zinc-blende GaSb, substitutional yttrium on the gallium site, neutral, Y relaxed off the site, like an interstitial beside a vacancy by DFT (r2SCAN) -> on-site force constant of Y along the softest direction 5.5 eV/Å², intermediate principal on-site spring constant k_mid of yttrium 8.2 eV/Å², on-site IFC of Y (stiffest axis) 8.2 eV/Å²